Simulation summary

- K3Ir2O6F3 (R-3c): r²SCAN D_calc 5.03 g cm⁻³, cohesive energy per atom 4.07 eV atom⁻¹
- RaSb₂Ti₂ (I4/mmm): r²SCAN D_calc 6.35 g cm⁻³, decomposition energy ΔEd (compound minus competing phases) 44 meV/atom, cohesive energy per atom 3.93 eV atom⁻¹, N(EF) 0.33 per eV per atom
- Fe₂Ni₃O₈Sn (P2/m): r2SCAN+U D_calc 5.76 g cm⁻³
- Cu₂GePt (Pmmn), nonmagnetic calculation: r²SCAN D_calc 12.30 g cm⁻³, cohesive energy per atom 4.50 eV atom⁻¹, N(EF) 0.343 per eV per atom
- Ba₃MgO₄ (Pmc2₁): r²SCAN D_calc 5.27 g cm⁻³, decomposition energy ΔEd (compound minus competing phases) 75 meV/atom, cohesive energy per atom 5.14 eV atom⁻¹
- Nb₂Te₄V (P2₁/m): r2SCAN+rVV10 D_calc 6.84 g cm⁻³, decomposition energy ΔEd (compound minus competing phases) 44 meV/atom, cohesive energy per atom 4.62 eV atom⁻¹, N(EF) 0.45 per eV per atom
- Bi₂O₃ (P3): r²SCAN D_calc 7.56 g cm⁻³, decomposition energy ΔEd (compound minus competing phases) 132 meV/atom, cohesive energy per atom 3.77 eV atom⁻¹ [experiment: Bi2O3 (P21/c): cohesive energy = 1735.6 kJ/mol (298 K, enthalpy of atomisation at 298.15 K); Bi2O3 (α (bismite), P21/c): density = 9.371 g/cm³ (298 K, X-ray density)]
- CoZn2In (P21): r²SCAN D_calc 7.77 g cm⁻³, decomposition energy ΔEd (compound minus competing phases) 28 meV/atom, cohesive energy per atom 2.55 eV atom⁻¹, N(EF) 0.37 per eV per atom
- Ga₂ORuS₂ (Pc): r2SCAN+rVV10 D_calc 4.95 g cm⁻³, decomposition energy ΔEd (compound minus competing phases) 135 meV/atom
- AlInO₄Sn (Pnma): r2SCAN+rVV10 D_calc 4.81 g cm⁻³, decomposition energy ΔEd (compound minus competing phases) 165 meV/atom, cohesive energy per atom 5.17 eV atom⁻¹
- BaO₄SrZr (C2/m): r²SCAN D_calc 5.60 g cm⁻³, cohesive energy per atom 6.37 eV atom⁻¹
- Cu₂O₂Ra (I4₁/amd): r²SCAN D_calc 7.32 g cm⁻³, cohesive energy per atom 4.41 eV atom⁻¹
- Bi₂GeSe (I4/mmm): r2SCAN+D4 D_calc 8.45 g cm⁻³, decomposition energy ΔEd (compound minus competing phases) 259 meV/atom, N(EF) 0.43 per eV per atom
- CuSnW₂ (P3): r²SCAN D_calc 12.00 g cm⁻³, decomposition energy ΔEd (compound minus competing phases) 71 meV/atom, cohesive energy per atom 5.70 eV atom⁻¹, N(EF) 0.32 per eV per atom
- Al₂As₄BeGe₂ (P1): r2SCAN+rVV10 D_calc 4.39 g cm⁻³, decomposition energy ΔEd (compound minus competing phases) 15 meV/atom, cohesive energy per atom 3.89 eV atom⁻¹
- AgAl4GeSb3 (P-43m): r2SCAN+D4 D_calc 4.71 g cm⁻³, decomposition energy ΔEd (compound minus competing phases) 107 meV/atom, N(EF) 0.13 per eV per atom
- Al₅Ca₂F₁₉ (P1̄): r²SCAN D_calc 3.23 g cm⁻³, decomposition energy ΔEd (compound minus competing phases) 26 meV/atom, cohesive energy per atom 5.42 eV atom⁻¹
- HgMgNaSbTe (P3m1): r2SCAN+rVV10 D_calc 5.48 g cm⁻³, decomposition energy ΔEd (compound minus competing phases) 36 meV/atom, cohesive energy per atom 2.39 eV atom⁻¹, N(EF) 0.01 per eV per atom
- AgAsSe₃ (P2₁/c), nonmagnetic calculation: r2SCAN+rVV10 D_calc 5.35 g cm⁻³, cohesive energy per atom 2.91 eV atom⁻¹
- Mg2MnWN4 (P-1): r²SCAN D_calc 7.50 g cm⁻³, decomposition energy ΔEd (compound minus competing phases) 154 meV/atom, cohesive energy per atom 5.03 eV atom⁻¹, N(EF) 0.17 per eV per atom
- CoSi₂Y₄ (C2/m): r²SCAN D_calc 4.77 g cm⁻³, decomposition energy ΔEd (compound minus competing phases) 98 meV/atom, cohesive energy per atom 4.89 eV atom⁻¹, N(EF) 0.59 per eV per atom
- Ba₂Cl₄K₂S (Cmc2₁): r²SCAN D_calc 2.89 g cm⁻³, decomposition energy ΔEd (compound minus competing phases) 68 meV/atom, cohesive energy per atom 4.00 eV atom⁻¹
- Cu₃NiO₄ (P1̄): r2SCAN+U D_calc 6.52 g cm⁻³, decomposition energy ΔEd (compound minus competing phases) 39 meV/atom
- Li2Cu2MgZnCr2O8 (P2/m): r2SCAN+U D_calc 5.22 g cm⁻³
- GeIr₂O₅ (Cmcm): r²SCAN D_calc 9.12 g cm⁻³, decomposition energy ΔEd (compound minus competing phases) 227 meV/atom, cohesive energy per atom 5.03 eV atom⁻¹, N(EF) 0.34 per eV per atom
- delafossite AgFeO₂ (R3̄m): r2SCAN+U D_calc 6.51 g cm⁻³ [experiment: density = 6.39 g/cm³ (delafossite, single crystal, Berman balance in toluene)]
- Na4CdOF4 (P42/m): r²SCAN D_calc 3.99 g cm⁻³, decomposition energy ΔEd (compound minus competing phases) 38 meV/atom, cohesive energy per atom 3.75 eV atom⁻¹
- AgLaO₄Ru (Pmc2₁): r2SCAN+U D_calc 6.65 g cm⁻³, decomposition energy ΔEd (compound minus competing phases) 73 meV/atom
- Bi₂MnNiO₆ (C2/c): r2SCAN+U D_calc 8.87 g cm⁻³, decomposition energy ΔEd (compound minus competing phases) 15 meV/atom
- Ga₂TiV₅ (P4̄m2): GGA-PBEsol D_calc 6.77 g cm⁻³, decomposition energy ΔEd (compound minus competing phases) 52 meV/atom, N(EF) 1.84 per eV per atom
- AgCuO₂Pd (C2/m): r²SCAN D_calc 8.14 g cm⁻³, decomposition energy ΔEd (compound minus competing phases) 198 meV/atom, cohesive energy per atom 3.68 eV atom⁻¹, N(EF) 0.04 per eV per atom
- O₅Ta₂Zn (P1̄): r²SCAN D_calc 8.60 g cm⁻³, decomposition energy ΔEd (compound minus competing phases) 233 meV/atom, cohesive energy per atom 6.42 eV atom⁻¹